| Crystal | Space group | System | Method | Result |
|---|---|---|---|---|
| Ruddlesden–Popper Co2Sr3O5Cl2 | - | -1% biaxial strain in the (001) plane | DFT-PBEsol | perpendicular strain ε⊥ along the (001) normal 1.583 % |
| Cd4HgZnS6 | Cm | at 4 GPa | GLLB-SC | electron band mass 0.16 m0 |
| Sn2NS | P4/mmm | - | DFT-PBEsol | E_f 0.31 eV atom⁻¹ |
| CdEu2As2 | Cmc21 | - | PBE+U | E_f -0.96 eV atom⁻¹ |
| Al2In3As2Sb3 | Imm2 | - | DFT-PBE | cell parameter a 4.437 angstrom; b lattice parameter 4.458 angstrom; lattice parameter c 31.44 angstrom; density ρ 4.879 g/cm3; average nearest-neighbor distance ⟨dNN⟩ 2.686 angstrom; minimum first-shell distance around As 2.567 angstrom |
| Co3Fe | Pmm2 | -0.5% biaxial strain in the (001) plane | TPSS | density of states N(E) averaged over approximately EF ± 0.2 eV 1.038 states/eV per atom; average Fermi velocity 2.365 10⁵ m/s; spin polarization near EF -63.78 %; largest local spin magnetic moment μ_spin 2.419 μ_B |
| ordered W0.25Mo0.75Te2 | Pmm2 | - | rev-vdW-DF2 | volume per atom 25.4 Å3/atom |
| TiIr2Al | P4/mmm | - | DFT-PBE | elastic Debye temperature θD 388.2 K |
| Sn2SiGeO8 | Immm | -1.5% biaxial strain in the (001) plane | DFT-PBE | electron band mass 0.25 m0 |
| GaSc4Y2N7 | R3m | - | DFT-PBE | computed bandgap energy 0.24 eV |
| MoSSe | - | sheet | DFT-PBEsol | computed bandgap energy 1.69 eV |
| perovskite strontium cobaltite | - | - | DFT-HSE06 | computed bandgap energy 0.00 eV |